First-principles data

When a neutral In-site vacancy (V<sub>In</sub>) (site 1 of 2) in In<sub>2</sub>GaSb<sub>3</sub> (P3m1, No. 156) (24-atom supercell, elemental reference states) is calculated with DFT (PBEsol), the ΔE<sub>f</sub> is 2.06 eV.
When Pb at a substitutional site (Pb<sub>Si</sub>) in beta-tin silicon (I4<sub>1</sub>/amd, No. 141) (site fraction 1/32) is calculated with MACE-MPA-0 (machine-learned potential), the energy of substitution is 1.22 eV.
We ran PW91 on Sb substituting for Sn in Sn3SiGe5C9 (P31m) (1 in 6) and found that its computed widest band gap in the vicinity of the Fermi level is 0.830 eV and its computed E<sub>gap</sub> (HOMO-LUMO) is 0.000 eV.
When Mg2Cd2SSeTe2 (Pmm2) is calculated with DFT-LDA (remark: doubtful), the maximum zone-centre phonon frequency ω<sub>max</sub> of the modelled cell is 332.4 cm-1.
When the ordered Zr<sub>0.5</sub>Ti<sub>0.5</sub>Si<sub>2</sub> (110) surface (F222, No. 22) (6.4 Å thick) is calculated with WC, the E<sub>vac</sub> − E<sub>F</sub> is 3.80 eV.
When the CuPt-ordered In<sub>0.5</sub>Ga<sub>0.5</sub>Sb (11-20) surface (4.5 Å thick) is calculated with r2SCAN meta-GGA, the mean nearest-neighbor separation is 2.664 angstrom, the vertical distance between the film's topmost and bottommost nuclei is 3.047 angstrom and the shortest interatomic distance is 2.610 angstrom.
When ordered Sn<sub>0.5</sub>Si<sub>0.5</sub>O<sub>2</sub> (P2<sub>1</sub>, No. 4) is calculated with SevenNet-0 (machine-learned potential), the Voigt–Reuss–Hill shear modulus is 15.35 GPa, the Young's modulus E in the Hill approximation is 36.55 GPa and the polycrystalline Poisson's ratio ν (Hill average) is 0.191.
When the (001) surface of Zr2AlN3 (I4/mmm) (20.0 Å film) is calculated with DFT (PBEsol), the E<sub>vac</sub> − E<sub>F</sub> is 2.41 eV.